First-principles data

| Crystal | Symmetry | Case | Functional | Computed energy gap [eV] | experiment |
|---|---|---|---|---|---|
| (010)-oriented Al2GaPAs2 surface | Imm2 | film thickness 18.0 Å | HSE06@PBE | 1.69 | - |
| (001)-oriented W5Nb2 surface | C2/m | film thickness 15.7 Å | PBEsol | 0.00 | - |
| (0001)-oriented phenacite-type trigermanium tetranitride surface | - | film thickness 4.6 Å | PBEsol | 0.48 | - |
| HfNiSi4 | R-3m | (11-20) surface, 3.7 Å film | PBEsol | 0.00 | - |
| (11-20)-oriented AlBN2 surface | P3m1 | film thickness 10.0 Å | HSE06@PBE | 3.80 | - |
| MgO | Fm-3m | - | HSE06 | 6.17 | band gap 7.7 eV (direct, optical) |
| indium monophosphide (InP) | - | (110) face, film thickness 10.5 Å | HSE06@PBE | 1.62 | InP (F-43m): band gap 1.3 eV (p-type) |
| BiSbSeTe2 | C2/m | sheet, 1 layer thick | HSE06@PBE | 1.17 | - |